Simulation summary

ordered BiBr0.5I0.5Cl2, 2D slab, +1.5% equibiaxial in-plane strain by DFT-PBEsol (remark: doubtful) => electron affinity (EA) 4.34 eV
As2GeS2Te2 [R3m, no. 160] by rVV10 => computed Eg 0.33 eV
ordered Hf0.5Zr0.5O2 [P-4m2, no. 115], under an applied pressure of 3 GPa by DFT (LDA) => mean atomic volume 10.5 Å^3/atom
GaSe, sheet, +1.5% biaxial strain in its plane by vdW-DF2 (remark: without LO-TO splitting) => ω_max(Γ) 273 1/cm
Mg3Zn2CdO6 [Pm], -2.4% uniaxial strain along [010] by HSE06@PBE => computed Eg 2.74 eV
vanadium molybdenum carbide VMoC [P3m1, no. 156], (11-20) plane strained biaxially by +1%, remaining dimensions unchanged by DFT-PBE => density of states within about 0.2 eV of the Fermi energy 0.506 states/eV per atom, average electron speed at the Fermi level 4.437 10⁵ m/s, strain-induced change in total energy 4.213 meV per atom, average of the two in-plane principal stresses (tension taken as positive) 5.723 GPa
AsGa3P2 [Imm2, no. 44], under uniaxial strain of -2.4% in the [001] direction by DFT-PBE => hole eff. mass (directional harmonic avg.) 0.151 mₑ, strain-induced change in total energy 3.476 meV per atom, σ (uniaxial, tension positive) -2.023 GPa
Sn6SeTe5 [P2/m] by PET-OMAD-S (machine-learned potential) => formation enthalpy -0.32 eV/atom
La4P2S3 [P-6m2, no. 187] by HSE06+D3(BJ) (remark: doubtful: the step to a band edge, which was taken from another method's bands, may not hold here) => computed Eg 0.00 eV
lead titanium tin oxide Pb3Ti2SnO9 [Pm, no. 6], ε_biax = +2% in the (001) plane by PBE+U => effective mass of electrons 0.86 mₑ
CuGaAl [F-43m] by DFT (r2SCAN) => bulk modulus B 104 GPa
rubidium zinc arsenide RbZn4As3 [P4/mmm, no. 123], under uniaxial strain of -1.6% in the [110] direction by DFT-PBEsol => strain-induced change in total energy 0.761 meV per atom, σ (uniaxial, tension positive) -0.660 GPa
Mo3NbS7Se [P3m1, no. 156] by DFT (r2SCAN) => density of states within about 0.4 eV of the Fermi energy 0.182 states/eV per atom
TaNbO5 [P1], P1 order with 33% unlike pairs by hybrid DFT (HSE06) (remark: doubtful: it includes the strain energy of another functional's geometry) => relative energy vs. Pm ordering -10.72 meV per atom
Mg2CdHg2Se5 [I-4m2] by DFT (LDA) => elastic stiffness constant C13 48.47 GPa, elastic stiffness constant C33 61.72 GPa, elastic stiffness constant C44 22.58 GPa, νH 0.372, aggregate compressional wave velocity VP 3.554 km s⁻¹, isotropic aggregate VS 1.605 km s⁻¹
Mo [Im-3m] by PW91 => density of states within about 0.2 eV of the Fermi energy 0.621 states/eV per atom, average electron speed at the Fermi level 8.079 10⁵ m/s